Fe14GeW (space group No. 65)
functional: r2SCAN
E_f: 0.03 eV per atom

Ga4LaZn3 (space group No. 123)
functional: r2SCAN
E_f: -0.36 eV per atom